Simulation summary

Task: estimate the r2SCAN+rVV10 result for a free-standing (011) film of 8 cation layers cut from polar orthorhombic (Pca21) HfO2 (polar axis c, with 1 × (O replaced by N on the positive face and H⁺ added on the negative face) per 37 Å² cell) (remark: not checked against measurements).
Answer: spacing between cation layers 1 and 2 (counted from the polarization's positive face) 1.272 Å, spacing between cation layers 2 and 3 (counted from the polarization's positive face) 2.001 Å, spacing between cation layers 3 and 4 (counted from the polarization's positive face) 1.716 Å, spacing between cation layers 4 and 5 (counted from the polarization's positive face) 1.824 Å, spacing between cation layers 5 and 6 (counted from the polarization's positive face) 1.738 Å and spacing between cation layers 6 and 7 (counted from the polarization's positive face) 1.861 Å

Task: estimate the r2SCAN+rVV10 result for an isolated slab with 7 metal-atom layers built from bulk ferroelectric Pca21 ZrO2 in the (110) orientation (bulk polarization along c, pristine surfaces) (remark: not checked against measurements).
Answer: spacing between cation layers 1 and 2 (counted from the face with the higher vacuum level) 1.827 Å, spacing between cation layers 2 and 3 (counted from the face with the higher vacuum level) 1.690 Å, spacing between cation layers 3 and 4 (counted from the face with the higher vacuum level) 2.040 Å, spacing between cation layers 4 and 5 (counted from the face with the higher vacuum level) 1.554 Å, spacing between cation layers 5 and 6 (counted from the face with the higher vacuum level) 2.194 Å and spacing between cation layers 6 and 7 (counted from the face with the higher vacuum level) 1.335 Å